First-principles data

HLE16 run on ordered Mg0.5Zn0.5S0.5Se0.5 (Pm), Cl on the Se site (site 4 of 4), 1 of 8 replaced finished: total spin magnetic moment of the cell = 1.001 μ_B, largest on-site spin moment = 0.222 μ_B
r2SCAN meta-GGA run on chalcopyrite CuBSe2, Pd on the Cu site, dopant: Pd, 10% finished: total spin magnetic moment of the cell = 1 μ_B, largest on-site spin moment = 0.424 μ_B